First-principles data

* oxygen on Ti(0001), after 870 L of O2 at 250 K: kinetic Monte Carlo on r2SCAN (VASP) oxygen coverage 1 ML